crystal	symmetry	system	functional	remark	result
rubidium hafnium selenide (Rb2HfSe3)	C2/c, #15	-	r²SCAN+rVV10	-	bulk elastic modulus 24 GPa
lithium iron oxide (Li3FeO4)	Cmmm, #65	-	r²SCAN+U	-	net magnetization 0.00 μB per atom
Na2TlGaTe4	I-42m	-	HSE06	-	calculated energy gap 0.53 eV
Sc2NiCu	Fm-3m	wavelength: 800, thickness: 10	PBE	-	CIELAB chroma 8; solar absorptance of a flat surface 42 %; T_vis (10 nm film) 37 %; width of the energy window where the principal components of Re ε differ in sign 0.00 eV
scandium gallium sulfide (ScGaS3)	Pmn21, #31	-	r²SCAN	-	mass density 3.24 g/cm^3; signed distance to the hull of all other phases (positive above) 2 meV atom⁻¹; cohesive energy 4.65 eV/atom
potassium indium aluminum fluoride (K2In2Al3F13)	P-1, #2	-	r²SCAN+rVV10	-	enthalpy of formation -3.36 eV/atom
sodium palladium hydride (NaPdH3)	Pm-3m, #221	-	r²SCAN	-	mass density 4.80 g/cm^3; signed distance to the hull of all other phases (positive above) -49 meV atom⁻¹; cohesive energy 2.74 eV/atom; electronic DOS g(EF) 0.12 per eV per atom
palladium copper hydride (Pd2CuH2)	I4/mmm, #139	-	r²SCAN	-	cell volume per atom 9.4 Å^3/atom
ZrIn3SiTe	P4/nmm, #129	-	r²SCAN, from the optical spectrum	-	plasma frequency ωp of the free electrons 4.41 eV
calcium gallium phosphide (CaGa2P2)	R-3m, #166	-	PBE	-	cell volume per atom 21.5 Å^3/atom
Cs4Te2Se3S	P1	-	r²SCAN+rVV10	-	calculated energy gap 1.20 eV
HoZnSbO	P4/nmm	-	r²SCAN	4f moments left out	net magnetization 0.00 μB per atom